Calculated properties

Q: What does HSE give for ZrGeO4 (space group I41/amd) (remark: doubtful: two programs disagree under PBEsol)?
A: The average distance from Ge to its 4 nearest neighbors is 1.738 Å.

Q: What does GGA-PBEsol give for GeHf<sub>2</sub>O<sub>8</sub>Si (space group #119) (remark: doubtful)?
A: The average distance from Ge to its 4 nearest neighbors is 1.739 Å.

Task: estimate the GGA-PBEsol result for CGe<sub>3</sub>Si<sub>7</sub>Sn (space group #8).
Answer: average distance from Ge to its 4 nearest neighbors 2.381 Å and average distance from C to its 4 nearest neighbors 2.049 Å

Task: estimate the HSE result for SiGeC4N8 (space group P-43m) (remark: doubtful: two programs disagree under PBEsol).
Answer: average distance from Ge to its 4 nearest neighbors 1.765 Å

Q: What does r²SCAN give for Pd2Si5GeP4 (space group P1)?
A: The average distance from Ge to its 4 nearest neighbors is 2.356 Å.

Task: estimate the r²SCAN result for Ge<sub>5</sub>P<sub>4</sub>Pd<sub>2</sub>Si (space group #1).
Answer: average distance from Ge to its 4 nearest neighbors 2.409 Å

Q: What does r²SCAN give for Ge<sub>2</sub>O<sub>7</sub>Sc<sub>2</sub> (space group #14)?
A: The average distance from Ge to its 4 nearest neighbors is 1.747 Å.

Q: What does r²SCAN give for Ag8Si3GeS12 (space group P1)?
A: The average distance from Ge to its 4 nearest neighbors is 2.228 Å.

Task: estimate the r²SCAN result for GeSiSn<sub>3</sub> (space group #74).
Answer: average distance from Ge to its 4 nearest neighbors 2.590 Å

Task: estimate the r²SCAN result for C<sub>2</sub>Ge<sub>2</sub>Si<sub>3</sub>Sn (space group #8).
Answer: average distance from Ge to its 4 nearest neighbors 2.183 Å and average distance from Sn to its 4 nearest neighbors 2.419 Å

Task: estimate the HSE result for Al<sub>2</sub>GeLa<sub>2</sub>O<sub>10</sub>Si (space group #5).
Answer: average distance from Ge to its 4 nearest neighbors 1.745 Å and average distance from Si to its 4 nearest neighbors 1.641 Å

Q: What does r²SCAN give for C<sub>4</sub>GeSi<sub>3</sub> (space group #38)?
A: The average distance from Ge to its 4 nearest neighbors is 1.957 Å.

Task: estimate the GGA-PBEsol result for NaSi5Ge (space group Cmc21).
Answer: average distance from Ge to its 4 nearest neighbors 2.425 Å

Q: What does r²SCAN give for Ge<sub>2</sub>P<sub>2</sub>PdSi (space group #1)?
A: The average distance from Ge to its 4 nearest neighbors is 2.403 Å.

Q: What does r2SCAN+rVV10 give for Pd2SiGeSe6 (space group Cm)?
A: The average distance from Ge to its 4 nearest neighbors is 2.373 Å and the average distance from Si to its 4 nearest neighbors is 2.299 Å.

Q: What does GGA-PBEsol give for GeN<sub>4</sub>Si<sub>2</sub> (space group #11)?
A: The average distance from Ge to its 4 nearest neighbors is 1.830 Å.

Task: estimate the HSE result for Ag<sub>4</sub>Cd<sub>2</sub>GeS<sub>8</sub>Sn (space group #6).
Answer: average distance from Ge to its 4 nearest neighbors 2.231 Å and average distance from Sn to its 4 nearest neighbors 2.400 Å

Q: What does r²SCAN give for Cu<sub>2</sub>GeNiO<sub>5</sub> (space group #12)?
A: The average distance from Ge to its 4 nearest neighbors is 1.763 Å.

Q: What does GGA-PBEsol give for Ti2GeO6 (space group C222) (remark: doubtful)?
A: The average distance from Ge to its 4 nearest neighbors is 1.743 Å.

Task: estimate the GGA-PBEsol result for GeLi<sub>4</sub>S<sub>6</sub>Si (space group #8).
Answer: average distance from Ge to its 4 nearest neighbors 2.261 Å and average distance from Si to its 4 nearest neighbors 2.162 Å

Q: What does r²SCAN give for GeSi<sub>4</sub>Sn<sub>5</sub> (space group #8)?
A: The average distance from Ge to its 4 nearest neighbors is 2.513 Å and the average distance from Si to its 4 nearest neighbors is 2.538 Å.

Q: What does GGA-PBEsol give for Ge<sub>4</sub>Si<sub>7</sub>Sn (space group #8)?
A: The average distance from Ge to its 4 nearest neighbors is 2.410 Å.

Q: What does r²SCAN give for C<sub>3</sub>GeSn<sub>4</sub> (space group #8)?
A: The average distance from Ge to its 4 nearest neighbors is 2.313 Å and the average distance from C to its 4 nearest neighbors is 2.108 Å.

Task: estimate the r²SCAN result for CGe<sub>3</sub>Sn<sub>4</sub> (space group #8).
Answer: average distance from Ge to its 4 nearest neighbors 2.520 Å and average distance from C to its 4 nearest neighbors 2.252 Å

Q: What does r²SCAN give for GeMgO<sub>4</sub>Zn (space group #8)?
A: The average distance from Ge to its 4 nearest neighbors is 1.784 Å.